Na<sub>2</sub>AgRhBr<sub>6</sub> (sodium silver rhodium bromide) in R3 by r2SCAN+rVV10 → m<sub>h</sub> (∥ ab) 4.5 m0, effective hole mass along the crystallographic c axis 4.8 m0